DFT results

Q: What does r2SCAN meta-GGA give for an O atom (bonded to 2 In and 2 Zn at 1.93 to 2.35 Å) in amorphous In-Zn oxide (In:Zn = 1:2) (defect-free, quenched sample 4) (remark: such values missed their lab check; a learned potential made the glass)?
A: The ¹⁷O C_Q is 1.94 MHz and the EFG asymmetry parameter η is 0.49.

Q: What does LAK on r²SCAN geometries give for an O atom (bonded to 3 In and 1 Ga; 3.18 Å from the defect) at an O vacancy holding one H (charge +1; as H on metal; the missing O was bonded to 2 In and 2 Ga; nearest metals Ga at 1.9 Å, In at 2.1 Å, In at 2.3 Å, Ga at 2.5 Å and Ga at 3.7 Å) in indium gallium oxide (amorphous, 1 In per 2 Ga) (remark: such values missed their lab check; a learned potential made the glass; the structure isn't a minimum in HSE06)?
A: The ¹⁷O C_Q is 2.74 MHz.

Task: estimate the LAK on r²SCAN geometries result for an O atom (bonded to 1 In, 1 Ga and 2 Zn; 3.42 Å from the defect) at interstitial H (charge +1; as a hydroxyl; nearest metals Zn at 2.3 Å, Zn at 2.5 Å, Ga at 2.7 Å, Ga at 3.0 Å and In at 3.0 Å) in amorphous InGaZnO4 quenched at 270 K/ps (remark: such values missed their lab check; a learned potential made the glass).
Answer: ¹⁷O C_Q 3.35 MHz

Q: What does r2SCAN meta-GGA give for an O atom (bonded to 2 In and 2 Zn at 1.94 to 2.45 Å) in a-In–Ga–Zn–O with cation ratio In:Ga:Zn = 3:1:1 (defect-free, quenched sample 6) (remark: such values missed their lab check; a learned potential made the glass; the sign means little, as η is near 1)?
A: The ¹⁷O C_Q is -3.68 MHz and the EFG asymmetry parameter η is 0.92.

Task: estimate the r2SCAN meta-GGA result for an O atom (bonded to 2 In and 2 Zn at 1.93 to 2.26 Å) in amorphous In-Zn oxide (In:Zn = 5:1) (defect-free, quenched sample 7) (remark: such values missed their lab check; a learned potential made the glass).
Answer: ¹⁷O C_Q -1.64 MHz and EFG asymmetry parameter η 0.33

Q: What does HSE06 on r²SCAN geometries give for an O atom (bonded to 2 In and 1 Ga; to 3 In and 1 Ga without the defect; 3.85 Å from the defect) at interstitial H (charge -1; as H on metal; nearest metals Ga at 1.6 Å, In at 2.0 Å, Ga at 2.7 Å, In at 2.7 Å and Ga at 3.3 Å) in amorphous In-Ga oxide (In:Ga = 1:1) (remark: such values missed their lab check; a learned potential made the glass; usually not the lowest form at this charge)?
A: The ¹⁷O C_Q is 4.85 MHz.

Task: estimate the r2SCAN meta-GGA result for an O atom (bonded to 3 In and 1 Ga; to 4 In and 1 Ga without the defect; 2.55 Å from the defect) at an O vacancy holding two H (charge +2; as one H on metal and a hydroxyl; the missing O was bonded to 3 In; nearest metals In at 2.1 Å, In at 2.1 Å, In at 2.2 Å, In at 3.0 Å and In at 3.5 Å) in a-In–Ga–Zn–O with cation ratio In:Ga:Zn = 4:1:1 (remark: such values missed their lab check; a learned potential made the glass; the structure isn't a minimum in HSE06).
Answer: ¹⁷O C_Q 2.88 MHz and EFG asymmetry parameter η 0.58

Task: estimate the HSE06 on r²SCAN geometries result for an O atom (neighbours Zn at 2.01 Å (which has 5 O), In at 2.20 Å (6 O), In at 2.21 Å (6 O), In at 2.22 Å (4 O); 2.66 Å from the defect) at an O vacancy holding two H (charge 0; as two H on metals; the missing O was bonded to 3 In and 1 Zn; nearest metals In at 2.0 Å, Zn at 2.1 Å, In at 2.2 Å, In at 2.3 Å and Zn at 3.6 Å) in amorphous In-Ga-Zn oxide (In:Ga:Zn = 2:1:2) (remark: such values missed their lab check; a learned potential made the glass).
Answer: ¹⁷O C_Q 3.32 MHz and EFG asymmetry parameter η 0.65